DFT results

Ta5W4 [I4/mmm, no. 139] was studied in PET-OMat-S (machine-learned potential), where its formation enthalpy equals -0.08 eV/atom.